Computed values

Within r²SCAN, tetragonal Sr$_2$ScAg$_3$Sn$_4$ (P$\bar{4}$m2) is found to have a 400–700 nm absorption cross section per volume of a sphere in water in the small-particle limit of 21 μm²/μm³ and a 700–1350 nm absorption cross section per volume of a sphere in water in the small-particle limit of 6.0 μm²/μm³.